Calculations on Se_N in aluminum nitride (F-43m) (1 out of 16) with LDA (remark: doubtful) yield a net spin magnetization integrated over the cell of 0.344 Bohr magnetons and a maximum local spin moment of 0.004 Bohr magnetons.

Calculations on a neutral As vacancy (site 2 of 6) in GaAlAs2 (P3m1) (48-atom cell) with PBE (remark: doubtful: the moment doesn't fit the electron count, so bands are partly filled on this k-mesh) yield a net spin magnetization integrated over the cell of 0.765 Bohr magnetons and a maximum local spin moment of 0.048 Bohr magnetons.